rutile MgF2 (P42/mnm), F vacancy | r²SCAN with HSE06 band edges | zero phonon line (hole capture at charge 0): 6.96 eV | relaxation energy (hole capture at charge 0): 2.10 eV | mean phonon energy (hole capture at charge 0): 52 meV | lower bound on the Huang Rhys factor (hole capture at charge 0): 40.8 | classical barrier to nonradiative capture (hole capture at charge 0): 2.81 eV | emission peak if radiative (hole capture at charge 0): 4.86 eV
HfTe₅ (#63), dilute-limit As incorporation | r²SCAN+rVV10 (remark: it replaces Te) | heat of solution at saturation: 0.26 eV | change of volume: -10.2 Å³ per solute atom
M-type YTaO₄, F on the O site, 8f site, fractional coordinates 0.16, 0.29, 0.66 | HSE06 | transition level above valence band (+1/0): 4.77 eV | transition level below conduction band (+1/0): 0.95 eV | transition level above valence band (0/-1): 4.97 eV | transition level below conduction band (0/-1): 0.74 eV
BaPd4B (Pnma), (100) surface, ending in Ba over 2 Pd | r²SCAN | outer atoms move out from slab middle (Ba): 0.19 Å